Calculated properties

[r²SCAN+rVV10 shifted to the HSE06 gap] trigonal KZnPuCl6 (P-31c, No. 163): refractive index at 589 nm (across c) = 1.69, refractive index at 589 nm (along c) = 1.65
[r²SCAN shifted to the HSE06 gap+SOC] rhombohedral BiCuS2 (R-3m, No. 166): refractive index at 589 nm (across c) = 3.70, refractive index at 589 nm (along c) = 3.68
[r²SCAN shifted to the HSE06 gap+SOC] monoclinic Ac(OH)2I (P21/m, No. 11): refractive index at 589 nm (at 14° from a) = 2.00, refractive index at 589 nm (along b) = 2.01, refractive index at 589 nm (at 11° from c) = 2.05
[r²SCAN shifted to the HSE06 gap] monoclinic NbMn2P12 (C2/c, No. 15): refractive index at 589 nm (at 8° from c) = 4.22, refractive index at 589 nm (along b) = 4.29, refractive index at 589 nm (nearly perpendicular to the bc plane) = 4.34
[r²SCAN+U shifted to the HSE06 gap] tetragonal Mg30AlTiO32 (P4/mmm, No. 123): refractive index at 589 nm (across c) = 1.77, refractive index at 589 nm (along c) = 1.76
[r²SCAN+U shifted to the HSE06 gap] monoclinic Rb5LiNiSi2O8 (C2/c, No. 15): refractive index at 589 nm (along b) = 1.60, refractive index at 589 nm (at 31° from c) = 1.61, refractive index at 589 nm (at 43° from a) = 1.66
[r²SCAN+rVV10 shifted to the HSE06 gap] tetragonal Na4PoSe (P4/mmm, No. 123): refractive index at 589 nm (across c) = 2.28, refractive index at 589 nm (along c) = 2.27
[r²SCAN shifted to the HSE06 gap+SOC] Sr2BiBr (R-3m): refractive index at 589 nm (across c) = 2.56, refractive index at 589 nm (along c) = 3.03
[r²SCAN shifted to the HSE06 gap] hexagonal Rb2HfSi3O9 (P63/m, No. 176): refractive index at 589 nm (across c) = 1.64, refractive index at 589 nm (along c) = 1.66
[r²SCAN+rVV10 shifted to the HSE06 gap] tetragonal Cs2TeBr2F4 (I4/mmm, No. 139): refractive index at 589 nm (across c) = 1.64, refractive index at 589 nm (along c) = 2.33
[r²SCAN shifted to the HSE06 gap] Cs2LiCuH4 (Fddd): refractive index at 589 nm (along a) = 1.99, refractive index at 589 nm (along b) = 1.96, refractive index at 589 nm (along c) = 1.92
[r²SCAN shifted to the HSE06 gap+SOC] RbKBi2S4 (C2): refractive index at 589 nm (along b) = 2.48, refractive index at 589 nm (nearly perpendicular to the bc plane) = 2.79, refractive index at 589 nm (at 7° from c) = 3.28